CaBeSi₂N₄ (I-4) | r2SCAN+D4 | hole eff. mass (directional harmonic avg.) 3.913 m_e
Mg5Au3 (Cmmm) | GGA-PBEsol | electronic density of states near the Fermi level (within about 0.2 eV) 0.279 states/eV per atom | GH 33.67 GPa | E_VRH 87.31 GPa | Poisson's ratio (Voigt–Reuss–Hill average) 0.297 | longitudinal sound velocity vl (polycrystalline) 3.774 km/s | transverse sound velocity vt of the polycrystalline aggregate 2.029 km/s
Hg₇Se₃Te₄ (R3m) | PET-MAD-S 1.6 (machine-learned potential) | GH 11.48 GPa | E_VRH 31.50 GPa | elastic tensor component C11 61.45 GPa | elastic tensor component C12 32.44 GPa | elastic tensor component C13 28.54 GPa | elastic tensor component C33 66.45 GPa
Rb₃LuBrCl₅ (P1) | PET-MAD-S 1.6 (machine-learned potential) | V/N 35 Å^3/atom
cadmium bromide (P3m1) | HSE06+D3(BJ) | V/N 28 Å^3/atom
CsKRb₂Mg₄Sb₄ (I4mm) | AM05 | theoretical band gap 1.1 eV
TaWTi₂Si₄ (Pmm2) | SevenNet-l3i5 (machine-learned potential) | formation energy from the elements -0.4 eV atom⁻¹
LaIr2GeSi (I4mm) | GGA-PBEsol | bulk modulus 156 GPa
TaNb₂Au₆In₃ (Cmmm) | r²SCAN (remark: without LO-TO splitting) | highest optical phonon frequency at Γ 188 cm-1
Cs₂K₂OAt₂ (I4/mmm) | r²SCAN (remark: doubtful) | hole eff. mass (directional harmonic avg.) 2.953 m_e
ZrPdGe (P-6m2) | r²SCAN | electronic density of states near the Fermi level (within about 0.2 eV) 0.379 states/eV per atom | Fermi-surface average of vF 5.219 10⁵ m/s | direction-averaged Drude plasma frequency 4.233 eV | ab-plane unscreened plasma frequency 3.302 eV | c-axis Drude plasma frequency 5.653 eV | directionally averaged resistivity–mean free path product 16.62 10⁻¹⁶ Ω m²
AuGaSe2 (I-42m) | GGA-PBEsol | formation energy from the elements -0.3 eV atom⁻¹
W₄Nb₃Mo (Cm), +1.5% isotropic strain within the (001) plane | r2SCAN+D3(BJ) | electronic density of states near the Fermi level (within about 0.2 eV) 0.475 states/eV per atom | strain energy Es 9.172 meV/atom | mean in-plane stress σ∥ (positive = tensile) 5.916 GPa
RuCoGaGe (F-43m) | OFR2 | V/N 13 Å^3/atom
RuRhGa2 (P4/mmm) | PET-OMat-S (machine-learned potential) | lowest zone-centre optic mode frequency (negative when imaginary) 101.8 cm-1
ZrFeRhGa (F-43m), +0.75% isotropic strain within the (001) plane | MACE-MPA-0 (machine-learned potential) | lowest zone-centre optic mode frequency (negative when imaginary) 151.7 cm-1